Computed values

Q: What does r²SCAN give for Ni-site Fe (next to 4 Ni and 8 Pt) in HfPt4Ni3 (C2/m) (1 in every 12 substituted)?
A: The a is 5.521 Å, the b lattice parameter is 5.524 Å, the c is 7.950 Å, the average nearest-neighbor distance at the 12-coordinate dopant site is 2.689 Å and the per-atom volume change ΔV/V0 is 0.399 %.

Task: estimate the MEAM (force field) result for a (10-11)-oriented CoPd surface (R-3m) (film 9.1 angstroms in thickness).
Answer: surface energy γ 1.9 J/m^2

Q: What does r²SCAN give for TiNb2Mo3 (Amm2)?
A: The calculated band gap is 0.0 eV.

Q: What does PET-OMAD-S (machine-learned potential) give for ordered InP0.6Sb0.4 (C2)?
A: The lowest zone-center optical phonon frequency (negative if imaginary) is 53.02 cm⁻¹.

Task: estimate the r2SCAN+rVV10 result for ordered GeTe0.75Se0.25 (R-3m) (remark: doubtful: the gap is so narrow that the bands may be crossed or inverted).
Answer: calculated band gap 0.1 eV

Task: estimate the PBEsol+SOC result for a (001)-oriented rock-salt cadmium monoxide surface (film 11.8 angstroms in thickness) (remark: doubtful).
Answer: work function φ 5.0 eV

Task: estimate the r2SCAN+SOC result for a neutral vacant vanadium site (site 2 of 7) in V13Pd3 (Amm2) (32-atom supercell).
Answer: density of states N(E) averaged over approximately EF ± 0.4 eV 1.015 states/eV per atom

Q: What does r2SCAN+SOC give for a (101)-oriented ThP2S6 surface (P42/m) (film 11.3 angstroms in thickness)?
A: The surface energy γ is 0.3 J/m^2.

Q: What does PBEsol give for ordered Mg0.75Zn0.25O (Pm)?
A: The enthalpy of mixing ΔH_mix from the R3m end members ZnO and MgO is -7.527 meV per atom.

Q: What does PBEsol give for neutral H in an interstitial position in AuBiOS (Cmme) (32-atom supercell)?
A: The density of states N(E) averaged over approximately EF ± 0.4 eV is 0.101 states/eV per atom.

Task: estimate the HSE06 result for a (110)-oriented film of CoPtCuAl5 (about 8 Å thick, with nickel in place of the outermost aluminum) (remark: doubtful).
Answer: work function φ 4.6 eV

Task: estimate the HSE06 result for a (001)-oriented Hf2CrN3 surface (I4/mmm) (film 6.6 angstroms in thickness).
Answer: work function φ 2.1 eV

Q: What does PBEsol give for Sn2GeSi (Ama2)?
A: The formation energy is 0.1 eV atom⁻¹.

Q: What does PBEsol give for the (010) surface of Fe2P2O7 (C2/m) (8.0 Å film)?
A: The surface energy γ is 0.4 J/m^2.

Task: estimate the r²SCAN result for ScHfIrPd (F-43m).
Answer: a 6.537 Å, D_calc 12.41 g/cm3, mean distance to the closest neighbouring atom 2.830 Å and shortest interatomic distance 2.830 Å

Q: What does HSE06 give for a (11-20)-oriented CaPdSeO6 surface (P312) (film 7.5 angstroms in thickness)?
A: The calculated Eg^dir is 1.925 eV.

Q: What does optB86b-vdW give for Sn-site Bi (site 2 of 2) in Sn3Te4 (R-3m) (1 in every 12 substituted)?
A: The density of states N(E) averaged over approximately EF ± 0.4 eV is 0.503 states/eV per atom.

Q: What does SG4 give for a neutral vacant Ta site (site 2 of 2) in ordered Ta2W0.5Mo2.5 (P4/mmm) (40-atom supercell)?
A: The density of states N(E) averaged over approximately EF ± 0.4 eV is 0.687 states/eV per atom.

Task: estimate the r2SCAN+rVV10 result for Hf-site Ta in hafnium pentatelluride (Cmcm) (1 in every 6 substituted) (remark: doubtful).
Answer: substitutional energy 2.0 eV

Task: estimate the HISS result for a neutral vacant Ba site (next to 2 Ag and 1 Au) in Ba8AuAg3 (R-3m) (24-atom supercell).
Answer: density of states N(E) averaged over approximately EF ± 0.4 eV 0.862 states/eV per atom

Q: What does HSE06 give for a (0001)-oriented Fr2RbSb surface (P63/mmc) (film 18.0 angstroms in thickness)?
A: The ionization energy is 2.0 eV.

Q: What does r²SCAN give for S-site Br (site 4 of 4) in Pb2SnS2Se (Pm) (1 in every 8 substituted)?
A: The a is 6.069 Å, the b lattice parameter is 6.042 Å, the c is 9.590 Å, the average nearest-neighbor distance at the 6-coordinate dopant site is 3.212 Å and the per-atom volume change ΔV/V0 is 1.290 %.

Q: What does GFN1-xTB (tight binding) give for Re substituting for Nb (7-fold site) in Nb5Se4 (I4/m) (1 in 15)?
A: The density of states N(E) averaged over approximately EF ± 0.4 eV is 1.646 states/eV per atom.

Q: What does LAK give for Hf4Zr2AlAs2 (Amm2)?
A: The density of states N(E) averaged over approximately EF ± 0.4 eV is 0.326 states/eV per atom.

Q: What does HSE06 give for a neutral S vacancy (site 1 of 3) in KEuSiS4 (P21/m) (28-atom cell, from the pure elements) (remark: doubtful: it includes the strain energy of another functional's geometry)?
A: The energy of formation is 1.3 eV.

Q: What does PBEsol give for Cl substituting for P in Cr6AlP (Pm-3) (1 in 4)?
A: The substitutional energy is 4.7 eV.

Q: What does r²SCAN give for Ru-site Pb in WC-type ruthenium monoboride (1 in every 18 substituted)?
A: The density of states N(E) averaged over approximately EF ± 0.4 eV is 0.312 states/eV per atom.

Q: What does PBEsol give for a neutral vacant Pt site (next to 2 Fe, 7 Ni and 3 Pt) in Fe2Pt5Ni5 (C2/m) (36-site supercell, all Δμ = 0 relative to the elemental phases)?
A: The energy of formation is 2.0 eV.

Task: estimate the PBEsol result for In-site Cd (site 2 of 3) in ZnIn3AsSe4 (P1) (1 in every 12 substituted).
Answer: substitutional energy 1.0 eV

Task: estimate the HSE06 result for Sc4AsPSe2 (P2/m).
Answer: mean atomic volume 20 Å3/atom

Task: estimate the PBEsol result for a neutral As antisite on the In site (site 3 of 5) in In5AlAs6 (Pm) (24-atom supercell).
Answer: calculated gap between the highest occupied and lowest unoccupied levels 0.000 eV

Task: estimate the HSE06 result for a (110)-oriented TaVW4 surface (P4/mmm) (film 8.9 angstroms in thickness).
Answer: density of states N(E) averaged over approximately EF ± 0.2 eV 0.517 states/eV per atom